- a shorted capacitor of polar (Pca21) Hf0.5Zr0.5O2 (001) between NbN(001) electrodes, 8 cation planes thick, ordered alloy, rock-salt NbN strained to fit the film, abrupt single-domain model, polarization counted from cubic fluorite, at the interface that the polarization points toward: r²SCAN+rVV10 (remark: not checked against measurements; the electrode is strained by up to 6.6%; the film became distorted at an interface) areal density of contacts from the film's O to the electrode's Nb 7.6 per nm², shortest length of contacts from the film's O to the electrode's Nb 2.07 Å, mean length of contacts from the film's O to the electrode's Nb 2.09 Å, areal density of contacts from the film's Hf to the electrode's N 3.8 per nm², shortest length of contacts from the film's Hf to the electrode's N 2.30 Å, mean length of contacts from the film's Hf to the electrode's N 2.32 Å
- tetragonal (P4mm) KNbO3(001) sandwiched between NbO2-terminated SrNbO3(001) electrodes under short-circuit conditions, 17 cation planes thick, ending in KO, cubic perovskite SrNbO3 strained to fit the film, abrupt single-domain model, polarity named as it started, at the interface that the polarization points toward: r²SCAN+rVV10 (remark: not checked against measurements; the film lost most of its polarization as it relaxed) areal density of contacts from the film's O to the electrode's Nb 6.3 per nm², shortest length of contacts from the film's O to the electrode's Nb 1.85 Å, mean length of contacts from the film's O to the electrode's Nb 1.85 Å, areal density of contacts from the film's K to the electrode's O 25.4 per nm², shortest length of contacts from the film's K to the electrode's O 3.03 Å, mean length of contacts from the film's K to the electrode's O 3.03 Å